Computed values

Q: What does r2SCAN+rVV10 shifted to the HSE06 gap give for Tl2InGaSe4 (I-4)?
A: The calculated onset energy in excess of the band gap E$_g$ is 0.29 eV, the direct absorption onset at α = 10 μm⁻¹ is 2.78 eV, the α$_{dir}$(589 nm) is 0.00 per μm and the ideal solar cell efficiency for a 0.5 μm thick absorber with direct absorption only is 9.2 %.

Q: What does r²SCAN give for the 119Sn Mössbauer spectrum of La2Ni4Sn3Sb (P-4m2)?
A: The mean isomer shift δ with respect to CaSnO$_3$ or SnO$_2$ is 1.74 mm/s.

Q: What does r²SCAN give for Y6CP2Te3 (C2/m)?
A: The unscreened Drude plasma frequency ħω_p is 3.27 eV, the smallest principal Drude plasma energy ħω_p is 2.15 eV, the energy of the lowest plasmon mode is 1.21 eV, the transparency window width above the plasmon energy is 0.00 eV, the solar energy absorption of an opaque layer is 65 % and the daylight transmittance of a 10 nm film is 45 %.

Task: estimate the r2SCAN+rVV10 result for AgV$_2$Te$_4$ (I4$_1$/amd, tetragonal).
Answer: μ_Ag -0.04 μ_B, μ_V 1.97 μ_B and μ_Te -0.13 μ_B